{"formula": "Na2PtS2", "sg": "No. 36", "xc": "HISS", "computed band gap [eV]": 2.82}